Calculated properties

Calculations on Hf diffusion via vacancies in TiAl₃ (titanium trialuminide) (space group #139) (occupying the Al lattice site, associated with a missing Al atom) with r2SCAN yield a local magnetic moment on Hf in the transition state of 0.17 Bohr magnetons, a V_rel (saddle point) of 7.0 Å³, a nearest hafnium-aluminum distance at the transition state of 2.76 angstrom and a nearest hafnium-titanium distance at the transition state of 2.82 angstrom.